Calculated properties

formula	method	result
BaSe(100)/Na2Se(110)	r2SCAN+rVV10 with HSE06 band edges	valence band offset (BaSe relative to Na2Se) 0.0666 eV; conduction band offset (BaSe relative to Na2Se) -0.213 eV
SiGe(001) covered by LuSi	r2SCAN with HSE06 band edges	n-type Schottky barrier height 0.439 eV; p-type Schottky barrier height 0.595 eV